First-principles data

Crystal; Space group; Case; Method; Remark; A_iso(¹¹⁵In) [MHz]; ¹¹⁵In dipolar hyperfine coupling T (A∥ = A_iso + 2T) [MHz]
indium gallium zinc oxide (InGaZnO4); P2/m; N_{O}–F_{O}, Ga and Zn ordered in rows, charge +1, spin 1/2, on the O site with 2 Ga and 2 Zn at a mean 2.03 Å and the O site with 3 In and 1 Zn at a mean 2.12 Å, about Cs symmetry, nucleus: In with 5 O at 2.10 to 2.20 Å and 1 F at 2.30 Å, 3.3 Å from the atom with the most spin; HSE06 hybrid DFT; the isotropic part lacks core polarization; -26.9; 0.37
bixbyite diindium trioxide; -; Na_{In}, charge -1, spin 1/2, on the In site with 6 O at a mean 2.18 Å, about C1 symmetry, nucleus: In with 6 O at 2.15 to 2.22 Å, 4.54 Å from the atom with the most spin; r2SCAN on HSE06 geometries; "this charge is never the stable one; the isotropic part lacks core polarization"; -41.9; 1.45